First-principles data

| formula | space group | system | method | remark | result |
|---|---|---|---|---|---|
| wurtzite ZnO | - | vacancy–Cu complex (V_O–Cu_Zn), charge +2, spin 1/2, about Cs symmetry, nucleus: Zn with 4 O at 1.96 to 2.02 Å, 3.09 Å from the atom with the most spin, mean of 2 alike | PBEsol on HSE06 geometries | - | zinc-67 nuclear quadrupole coupling constant (NQCC) 6.47 MHz; Voronoi spin population of the atom 0.004 electrons |
| InGaZnO4 | P2/m | Ga on Zn's site next to a vacancy of Zn, Ga and Zn ordered in rows, charge 0, spin 1/2, about Cs symmetry, nucleus: Zn with 4 O at 1.96 to 2.02 Å, 4.38 Å from the atom with the most spin | hybrid DFT (HSE06) | this charge is never the stable one | zinc-67 nuclear quadrupole coupling constant (NQCC) 6.21 MHz; asymmetry parameter of the electric-field-gradient (EFG) tensor 0.11; Voronoi spin population of the atom 0.002 electrons; atomic d spin population ρd (PAW sphere) 0.002 electrons |